[HSE06 on r²SCAN+rVV10 geometries] the 180° domain wall on (10-10) in wurtzite Al0.741Zn0.130Ti0.130N, the zigzag inversion boundary IDB*, one random arrangement of 216 sites (remark: not checked against measurements): areal energy density of the domain wall = 186 mJ/m², mean areal energy barrier for flat-wall motion over one step = 387 mJ/m²
[PBEsol on r²SCAN+rVV10 geometries] the 180° domain wall on (010) in polar orthorhombic (Pca21) Hf0.125Zr0.875O2, with the tetragonal pattern reversed and the polar layers in register, which is locally Pbca, one random arrangement of 168 sites (remark: not checked against measurements): areal energy density of the domain wall = -18 mJ/m²
[LDA on r²SCAN+rVV10 geometries] 180° domain wall on (100) in polar orthorhombic (Pca21) HfO2, tetragonal distortion pattern preserved, polar layers offset by half a unit cell, strain perpendicular to the polar axis of 0% along a and -1.5% along b (remark: not checked against measurements; the functionals may have ended in unlike forms of the wall): areal energy density of the domain wall = 558.2 mJ/m²
[HSE06 on r²SCAN+rVV10 geometries] 180° domain wall on (010) in polar orthorhombic (Pca21) Hf0.982Si0.018O2, opposite tetragonal pattern on the two sides, polar layers in registry, local Pbca structure, one random alloy configuration, 168-site supercell (remark: not checked against measurements): areal energy density of the domain wall = -11 mJ/m²
[LDA on r²SCAN+rVV10 geometries] 180° domain wall on (010) in polar orthorhombic (Pca21) Zr0.875Ce0.125O2, tetragonal mode unchanged in sign across the wall, no offset between polar layers, one random occupation of a 216-site cell (remark: not checked against measurements; the walls aren't all flat): areal energy density of the domain wall = 154 mJ/m²
[HSE06 on r²SCAN+rVV10 geometries] 180° domain wall on (100) in polar orthorhombic (Pca21) Zr0.75Hf0.25O2, with the tetragonal pattern reversed and the polar layers in register, cations ordered with one Hf in each 12-atom cell (remark: not checked against measurements; the functionals may have ended in unlike forms of the wall): areal energy density of the domain wall = 287.9 mJ/m²
[GGA-PBEsol] (21-30) 180° domain wall in wurtzite AgI, IDB* with kinks 2.5 u.c. apart, migration step = shift of the existing kinks (remark: not checked against measurements; the functionals may have ended in unlike forms of the wall; a lower form on the path isn't counted): areal energy density of the domain wall = 13 mJ/m²
[PBEsol on r²SCAN+rVV10 geometries] the 180° domain wall on (11-20) in wurtzite Al0.667Mg0.167Zr0.167N, the armchair inversion boundary, one random arrangement of 240 sites (remark: not checked against measurements): areal energy density of the domain wall = 226 mJ/m², mean areal energy barrier for flat-wall motion over one step = 138 mJ/m²
[LDA on r²SCAN+rVV10 geometries] (10-10) 180° domain wall in wurtzite CuI, zigzag IDB*, +3% biaxial strain in the c-plane (remark: not checked against measurements; the functionals may have ended in unlike forms of the wall): areal energy density of the domain wall = 51.1 mJ/m²